First-principles data

At the r²SCAN level, TiMo3C2N2 (space group I4/mmm, tetragonal) shows a volume per atom of 10 Å³ per atom.